Computed values

crystal & symmetry & case & theory & result \\
\hline
orthorhombic intermetallic Zr$_{4}$IrCu & Cmmm, orthorhombic & Mössbauer signal from 193Ir nuclei & r2SCAN & quadrupole splitting (Ir) -1.30 mm/s; field gradient Vzz (Ir) -7.76 ×10²¹ V/m²; field gradient's asymmetry (Ir) 0.72 \\
NiPdAu2 & P4/mmm & 197Au Mössbauer spectrum & r2SCAN & quadrupole splitting (Au) -0.21 mm/s; field gradient Vzz (Au) -1.83 ×10²¹ V/m²; field gradient's asymmetry (Au) 0.62 \\
tetragonal intermetallic Ba$_{4}$PtAu & P4/mmm, tetragonal & Mössbauer signal from 197Au nuclei & r2SCAN & quadrupole splitting (Au) 0.20 mm/s; field gradient Vzz (Au) 1.87 ×10²¹ V/m²; field gradient's asymmetry (Au) 0.00 \\
monoclinic Au$_{2}$F$_{5}$ (gold fluoride) & C2/c, monoclinic & Mössbauer signal from 197Au nuclei & r2SCAN & quadrupole splitting (Au) -1.99 mm/s; field gradient Vzz (Au) -17.2 ×10²¹ V/m²; field gradient's asymmetry (Au) 0.74 \\
double perovskite Sr$_{2}$NiIrO$_{6}$ & P2$_{1}$/c, monoclinic & Mössbauer signal from 193Ir nuclei & r2SCAN & quadrupole splitting (Ir) -0.22 mm/s; field gradient Vzz (Ir) -1.40 ×10²¹ V/m²; field gradient's asymmetry (Ir) 0.45 \\
Co5Ir4 & I4/mmm & 193Ir Mössbauer spectrum & r2SCAN & quadrupole splitting (Ir) -0.27 mm/s; field gradient Vzz (Ir) -1.66 ×10²¹ V/m²; field gradient's asymmetry (Ir) 0.50 \\
rhombohedral intermetallic SrIrInGa & R3m, rhombohedral & Mössbauer signal from 193Ir nuclei & r2SCAN & quadrupole splitting (Ir) 3.43 mm/s; field gradient Vzz (Ir) 22.2 ×10²¹ V/m²; field gradient's asymmetry (Ir) 0.00 \\
hexagonal intermetallic La$_{3}$Mg$_{3}$Ir$_{2}$Au & P$\bar{6}$2m, hexagonal & Mössbauer signal from 197Au nuclei & r2SCAN & quadrupole splitting (Au) 1.32 mm/s; field gradient Vzz (Au) 12.4 ×10²¹ V/m²; field gradient's asymmetry (Au) 0.00 \\
orthorhombic intermetallic MgRhIr$_{2}$ & Imm2, orthorhombic & Mössbauer signal from 193Ir nuclei & r2SCAN & quadrupole splitting (Ir) 1.23 mm/s; field gradient Vzz (Ir) 7.19 ×10²¹ V/m²; field gradient's asymmetry (Ir) 0.82 \\
triclinic C$_{15}$H$_{12}$AuNO$_{2}$ & P$\bar{1}$, triclinic & Mössbauer signal from 197Au nuclei & r²SCAN+rVV10 & quadrupole splitting (Au) -9.86 mm/s; field gradient Vzz (Au) -92.7 ×10²¹ V/m²; field gradient's asymmetry (Au) 0.11 \\
rhombohedral intermetallic LaRhIr$_{2}$ & R$\bar{3}$m, rhombohedral & Mössbauer signal from 193Ir nuclei & r2SCAN & quadrupole splitting (Ir) -2.90 mm/s; field gradient Vzz (Ir) -18.7 ×10²¹ V/m²; field gradient's asymmetry (Ir) 0.19 \\
tetragonal intermetallic Sc$_{5}$Mg$_{2}$Ir$_{2}$In & P4/mbm, tetragonal & Mössbauer signal from 193Ir nuclei & r2SCAN & quadrupole splitting (Ir) 3.38 mm/s; field gradient Vzz (Ir) 20.5 ×10²¹ V/m²; field gradient's asymmetry (Ir) 0.67 \\